First-principles data

ion-pair production in the gas phase (e + BF₂(OH) → BF(OH)⁺ + F⁻ + e) was studied in r²SCAN-D4//ωB97X-D3(BJ) (remark: not checked against measurements), where its thermodynamic threshold (T = 0 K) equals 11.56 eV.
oxygen vacancy near the a-ZrO₂/a-Al₂O₃ interface (d = 0.6 Å from interface 2 into a-ZrO₂, first shell 1 Al / 3 Zr) was studied in HISS (remark: one site in one model; a nearby site is lower; a lower state of another sort isn't counted; a lower structure may be missing; the same calculation in HSE06 missed its lab check), where its U_eff = E(q+1) + E(q−1) − 2E(q) at q = +1 equals -0.05 eV.
An In atom (bonded to 5 O; 2.27 Å from the defect) at an O vacancy (charge +2; the missing O was bonded to 1 In and 3 Zn; nearest metals In at 2.3 Å, Zn at 2.4 Å, Zn at 2.5 Å, Zn at 2.7 Å and Zn at 3.3 Å) in amorphous indium-zinc oxide (1:2 In:Zn) was studied in LAK on r²SCAN geometries (remark: such values missed their lab check, which had only other elements; a learned potential made the glass), where its nuclear quadrupole interaction constant C_Q(¹¹⁵In) equals 214 MHz.
A Cl atom (in Cl3OW; bonded to W, and to 2 Ru of the surface) of reacted WOCl4 (split into Cl3OW (on Ru) and Cl (on Ru)) on bare Ru(0001) (coverage 0.99 per nm²) was studied in RPBE ΔSCF on r²SCAN+rVV10 geometries (remark: its lab check passed, but had no case like this; other products may be lower), where its Cl 2p3/2 BE (vs. EF, one-point calibration to experiment) equals 198.75 eV.
Within scalar-relativistic r²SCAN, an isolated neutral Xe–Pb atom pair (energetically most favorable electronic state identified) is found to have an energy of the highest occupied orbital at an internuclear distance of 1.5 Å of -3.58 eV, an energy of the highest occupied orbital at an internuclear distance of 1.6 Å of -3.61 eV, an energy of the highest occupied orbital at an internuclear distance of 1.8 Å of -3.62 eV, an energy of the highest occupied orbital at an internuclear distance of 2 Å of -3.63 eV, an energy of the highest occupied orbital at an internuclear distance of 2.2 Å of -3.67 eV and an energy of the highest occupied orbital at an internuclear distance of 2.4 Å of -3.72 eV.
An O atom (bonded to 1 In, 1 Ga and 2 Zn at 1.98 to 2.15 Å) in a-InGaZnO₄ cooled at a rate of 270 × 10¹² K/s (defect-free quenched configuration #6) was studied in r²SCAN with semicore states (remark: such values missed their lab check; a learned potential made the glass), where its nuclear quadrupole coupling constant C_Q of ¹⁷O equals -2.74 MHz.
Within r²SCAN-D4//ωB97X-D3(BJ), the gas-phase dissociative ionization e⁻ + SiH3(nBu) → SiH3 + nBu⁺ (rearranged) + 2 e⁻ (remark: not checked against measurements) is found to have a thermodynamic threshold (T = 0 K) of 10.37 eV.
Within PBEsol ΔSCF on r²SCAN+rVV10 geometries, a Br atom (bonded to H, and to Ir of the surface) of intact adsorbed HBr on adsorbate-free Ir(111) (at a coverage of 0.98/nm²) (remark: not checked against measurements; at best metastable, as a reacted form is lower) is found to have a BE(Br 3d5/2) + Φ(adsorbate-free surface) − BE(Br 3d5/2, Br bonded to H in HBr gas) of -1.34 eV.
Within one-shot HSE06 on r²SCAN+rVV10 orbitals and geometries, a free-standing wurtzite (P6_3mc) AlN(0001) slab with 7 cation layers (2×2 lateral cell of 33 Å², positive face decorated with OH⁻ and negative face with H⁺, 3 per face per cell) (remark: this method missed its lab check; sensitive to the arrangement of H; the k-mesh can miss a band edge) is found to have a bulk-referenced IP on the positive side of the polarization of 6.57 eV and a bulk-referenced ionization potential of the negatively polarized surface of 4.69 eV.
a shorted capacitor of wurtzite Al0.67Sc0.33N (0001) between Pt(111) electrodes (8 cation planes thick, ordered alloy with zigzag chains of the rarer cation, fcc Pt strained to fit the film, abrupt single-domain model, with 1/3 N removed and 1/3 O added for each outermost cation at its top interface, polarized away from the top interface, at the interface that the polarization points toward) was studied in r²SCAN+rVV10 (remark: not checked against measurements), where its density of atomic contacts across the interface between film-side Al and electrode-side Pt equals 10.9 per nm², its min. contact length (film Al to electrode Pt) equals 2.52 Å, its average Al–Pt contact length (Al in the film, Pt in the electrode) equals 2.72 Å, its density of atomic contacts across the interface between film-side Sc and electrode-side Pt equals 14.5 per nm², its min. contact length (film Sc to electrode Pt) equals 2.71 Å and its average Sc–Pt contact length (Sc in the film, Pt in the electrode) equals 3.13 Å.
the reaction [ZrF(OH)(H₂O)₆]²⁺ ⇌ [ZrF(OH)₂(H₂O)₄]⁺ + H₂O + H⁺ in aqueous solution was studied in r²SCAN-D4/SMD//B3LYP-D4 with 12 explicit outer waters (remark: the same calculation in ωB97M-V/SMD missed its lab check; the method's mean absolute error on like measurements is 2.6 log units), where its dissociation constant (pKa, 25 °C) equals 2.1.
Within r²SCAN+rVV10//rev-vdW-DF2, the elementary step NH₂N* + * → NH₂* + N* on Rh(211) (remark: the same calculation in rev-vdW-DF2 missed its lab check; the slab's lower magnetic state isn't used) is found to have a forward activation barrier from the adsorbed reactant of 0.39 eV.
Within a collision-limit estimate on r²SCAN-D4//PBE0-D3(BJ), the gas-phase reaction InH2(OSiMe3) → InH2 + OSiMe3 (remark: not checked against measurements) is found to have an upper bound on log10(k∞/s⁻¹) at 200 °C of -23.8, an upper bound on log10(k∞/s⁻¹) at 300 °C of -16.4 and an upper bound on log10(k∞/s⁻¹) at 400 °C of -11.2.
Within LAK + Landauer transport, interstitial C at the Σ3 (111)[1-10] symmetric tilt grain boundary in CsCl-type NiAl (7.04 solute atoms per nm²) (remark: the same calculation in r2SCAN missed its lab check on pure metals' clean boundaries; may not be converged) is found to have an impurity-induced excess boundary resistance (resistance × area) of 0.389 fΩ m², a RA of 1.11 fΩ m², a mean reflection coefficient for electrons of 54.4 % and a conductance per area from the Landauer formula of 0.4914 ×10¹⁵ S/m².
Within harmonic transition-state theory on RPBE//rev-vdW-DF2, the surface step CH₃C* ⟶ CH₃* + C* on the silicon-terminated (112) facet of tetragonal MoSi₂ (remark: the surface itself rearranges) is found to have a log10 of the site-normalized backward rate constant in s⁻¹ at unit coverages, 300 °C of -3.8.
Within DFT-r2SCAN, niobium solute at the Σ5 (310)[001] coincidence-site-lattice symmetric tilt boundary in bcc molybdenum (one segregated atom for every 0.78 nm² of boundary) (remark: only its sign was checked against measurements) is found to have a Rice-Wang change in cleavage work per impurity atom (negative when embrittling), impurity at its minimum-energy site on either cleaved surface of -0.14 eV and a change in ideal work of separation per area, solute in its most stable free-surface site on either side of -0.03 J/m2.